compound  symmetry  system  theory  remark  result
ordered Mg₀.₅Zn₀.₅Ag  No. 225  Au(Mg), site fraction 1/8  PBEsol+SOC  doubtful  substitutional energy 0.66 eV
ordered PbSnS₁.₅Te₀.₅  No. 2  neutral S(Pb), 32-site supercell  r2SCAN meta-GGA  -  calculated largest spacing between adjacent energy levels near the Fermi level 0.447 eV; calculated electronic gap between occupied and empty levels 0.447 eV